Simulation summary

compound & case & method & remark & length of the breaking Si-H bond in the transition state [Å] & transition-state imaginary-mode wavenumber with immobile slab atoms, sign dropped [cm-1] & q_Bader(ads) at the TS [e] & ΔE_ZPE‡ for the forward reaction [eV] \\
\hline
surface reaction SiHCl3_ad → SiCl3_ad + H_ad on Si-terminated TaSi2(10-12) in the presence of 7.9 coadsorbed Br per nm² & A = 1.53 nm² & rev-vdW-DF2 & the layer has a lower arrangement that the search missed; the barrier may be too high, as the path starts above the reactants' lowest state; the surface itself rearranges; the layer rearranges into a higher form than its reference, and a lower one may exist; may include a further rebuilding of the surface & 2.14 & 272 & -0.70 & -0.11 \\
elementary step SiH3CH3* → H* + SiH2CH3* on an Si-terminated MnP-type RhSi(011) slab (lattice setting b < a < c) carrying 12.6 preadsorbed Si per nm² & A = 1.58 nm² & rev-vdW-DF2 & the search may have missed a lower arrangement of the layer & 1.77 & 407 & -0.23 & -0.09 \\